DFT results

## Ag₇Ga₂ [P-3m1, no. 164]
MS0 results
density of states within about 0.2 eV of the Fermi level: 0.266 states/eV per atom